Calculated properties

| Crystal | Case | Method | Remark | Infrared intensity (per cell, field normal to the surface) [km/mol] |
|---|---|---|---|---|
| Q³ α-cristobalite SiO2(101) surface (4.9 SiOH nm⁻²) | band of the O-H stretch of weakly hydrogen-bonded OH bonded to Si (the lower in wavenumber of 2 such; one mode per cell) at the reacting site after the step O-Ru(C5H5)* + HCOOH → O-Ru(O2CH)* + CpH (earlier: RuCp2 binds at O-H and loses Cp as CpH), in-plane cell area of 1.6 nm² | rev-vdW-DF2 | not checked against measurements; the product may have lower forms | 0.1 |